{"formula": "(100)-oriented AsBCo2W2 surface", "sg": "No. 31", "case": "5.1 Å thick film", "xc": "MACE-MPA-0 (machine-learned potential)", "surface energy [J/m2]": 2.5}
{"formula": "(111)-oriented body-centered cubic tungsten surface", "case": "21.1 Å thick film", "xc": "spline MEAM (force field)", "surface energy [J/m2]": 3.8, "measured": "W (Im-3m): mean surface energy = 2.9 J/m²"}
{"formula": "Hf2Si", "sg": "I4/mcm", "case": "(101) surface, 10.0 Å film", "xc": "r²SCAN", "remark": "doubtful: it includes the strain energy of another functional's geometry", "surface energy [J/m2]": 2.3}
{"formula": "(010)-oriented double perovskite La2MgO6Ti surface", "case": "5.6 Å thick film", "xc": "PET-OMAD-S+D3(BJ) (machine-learned potential)", "surface energy [J/m2]": 1.3}
{"formula": "HfTiGe2Si2", "sg": "F222", "case": "(110) surface, 8.6 Å film", "xc": "PBEsol", "surface energy [J/m2]": 2.1}
{"formula": "(11-20)-oriented BiLi2NbO6 surface", "sg": "No. 148", "case": "5.2 Å thick film", "xc": "PBE", "remark": "doubtful: it includes the strain energy of another functional's geometry", "surface energy [J/m2]": 0.8}
{"formula": "In2GaSb3", "sg": "I-4m2", "case": "(100) surface, 9.2 Å film", "xc": "PBE", "surface energy [J/m2]": 0.4}
{"formula": "(0001)-oriented Co2Mn surface", "sg": "No. 164", "case": "11.8 Å thick film", "xc": "MEAM (force field)", "surface energy [J/m2]": 1.8}
{"formula": "(010)-oriented monoclinic zirconium dioxide surface", "sg": "No. 14", "case": "7.8 Å thick film", "xc": "MACE-MPA-0 (machine-learned potential)", "remark": "doubtful: the cell's symmetry or starting geometry may have kept it from a lower structure", "surface energy [J/m2]": 2.1, "measured": "ZrO2 (monoclinic, P21/c): mean surface energy = 1.9 J/m² (surface enthalpy, derived from calorimetric data)"}
{"formula": "(110)-oriented ordered Hf0.5Ti0.5O2 surface", "sg": "No. 26", "case": "3.6 Å thick film", "xc": "PET-OMAD-S (machine-learned potential)", "surface energy [J/m2]": 0.5}
{"formula": "(100)-oriented ordered CoGe0.5Si0.5 surface", "sg": "No. 4", "case": "9.1 Å thick film", "xc": "LDA", "remark": "doubtful: it includes the strain energy of another functional's geometry", "surface energy [J/m2]": 1.9}
{"formula": "(11-20)-oriented wurtzite zinc(II) selenide surface", "sg": "No. 186", "case": "8.1 Å thick film", "xc": "LDA", "surface energy [J/m2]": 0.5, "measured": "ZnSe (F-43m): surface energy = 0.6 J/m² ((110) face, fracture energy, fracture experiments)"}
{"formula": "(0001)-oriented AgAu2 surface", "sg": "No. 164", "case": "21.1 Å thick film", "xc": "r²SCAN", "surface energy [J/m2]": 0.7}
{"formula": "(11-20)-oriented ordered Cd0.5Hg0.5S0.5Se0.5 surface", "sg": "No. 156", "case": "8.6 Å thick film", "xc": "PBE", "surface energy [J/m2]": 0.2}
{"formula": "(11-20)-oriented ordered Cd0.6Hg0.4S0.8Se0.2 surface", "sg": "No. 160", "case": "8.5 Å thick film", "xc": "MACE-MPA-0+D3(BJ) (machine-learned potential)", "surface energy [J/m2]": 0.4}
{"formula": "(11-20)-oriented IGZO surface", "sg": "No. 160", "case": "8.2 Å thick film", "xc": "PET-MAD-S 1.6 (machine-learned potential)", "surface energy [J/m2]": 1.3}